{"formula": "Y6SbP2S3", "sg": "C2/m, monoclinic", "xc": "v2-sregTM", "DOS within ~0.4 eV of EF [states/eV per atom]": 0.312}
{"formula": "Pd2BiO4", "sg": "P-1, triclinic", "case": "Sn_Bi defect, 1 in every 4 substituted", "xc": "r2SCAN+SOC", "DOS within ~0.4 eV of EF [states/eV per atom]": 0.200}
{"formula": "ScPtZn", "sg": "Cmcm, orthorhombic", "case": "neutral Pt_i defect, 36-atom host supercell", "xc": "DFT-PBEsol", "DOS within ~0.4 eV of EF [states/eV per atom]": 0.474}
{"formula": "MoCo2Al", "sg": "Fm-3m, cubic", "case": "neutral Co_Mo defect, 32-atom host supercell", "xc": "DFT (r2SCAN)", "DOS within ~0.4 eV of EF [states/eV per atom]": 0.448, "spin polarization P close to the Fermi level [%]": 67.00, "M_tot per cell [Bohr magnetons]": 22.91, "largest local spin magnetic moment μ_spin [Bohr magnetons]": 1.814}
{"formula": "Zr12PdIn3", "sg": "P4/mmm, tetragonal", "case": "Ti_Zr defect (site 3 of 5), Ti doping level: 4.17%", "xc": "hybrid DFT (HSE06)", "remark": "doubtful: the cells may differ in a second way, such as a distortion that only some of them made, so their differences needn't come from the stated change", "DOS within ~0.4 eV of EF [states/eV per atom]": 0.749}
{"formula": "RhPtNiGa", "sg": "F-43m, cubic", "case": "Mn_Pt defect, 1 in every 8 substituted", "xc": "DFT-PBEsol", "DOS within ~0.4 eV of EF [states/eV per atom]": 1.066, "spin polarization P close to the Fermi level [%]": -36.05, "M_tot per cell [Bohr magnetons]": 10.13, "largest local spin magnetic moment μ_spin [Bohr magnetons]": 3.227}
{"formula": "YScGa", "sg": "P4/nmm, tetragonal", "case": "neutral Ga_Sc defect, 24-atom host supercell", "xc": "DFT (LDA)", "DOS within ~0.4 eV of EF [states/eV per atom]": 1.239}
{"formula": "CaCu11Si", "sg": "P-1, triclinic", "case": "neutral V_Cu defect (next to 1 Ca, 12 Cu and 1 Si), 26-atom host supercell", "xc": "hybrid DFT (HSE06)", "DOS within ~0.4 eV of EF [states/eV per atom]": 0.242}
{"formula": "Ba3ScZr2O9", "sg": "P-3m1", "case": "K substituting for Ba (site 2 of 2), 1 in 6", "xc": "DFT (r2SCAN)", "DOS within ~0.4 eV of EF [states/eV per atom]": 0.675}
{"formula": "Hf3ZrN", "sg": "Pm-3m, cubic", "case": "O_N defect, 1 in every 8 substituted", "xc": "r2SCAN+SOC", "DOS within ~0.4 eV of EF [states/eV per atom]": 0.779}
{"formula": "TiVO4", "sg": "I41md", "xc": "DFT (LDA)", "DOS within ~0.4 eV of EF [states/eV per atom]": 0.342, "spin polarization P close to the Fermi level [%]": 71.17, "largest local spin magnetic moment μ_spin [Bohr magnetons]": 0.898}
{"formula": "Ta5Nb4Pd", "sg": "P4/mmm, tetragonal", "case": "neutral V_Ta defect (next to 8 Nb and 6 Ta), 40-atom host supercell", "xc": "r2SCAN+SOC", "DOS within ~0.4 eV of EF [states/eV per atom]": 1.078}